Calculated properties

Compound; System; Method; Remark; κph at 300 K for a 20 nm phonon-boundary scattering length [W m⁻¹ K⁻¹]; κph at 300 K for a 100 nm phonon-boundary scattering length [W m⁻¹ K⁻¹]; κph at 300 K for a 1000 nm phonon-boundary scattering length [W m⁻¹ K⁻¹]
rock-salt MgO; Cr_Mg defect, defect conc. 1E20/cm³, zero charge, 4 unpaired e⁻; r²SCAN + T-matrix and Boltzmann transport; "this method missed its lab check; leaves out scattering by the defect's spin or reorientation; may not be converged in the phonon mesh"; 17.3; 26.4; 33.6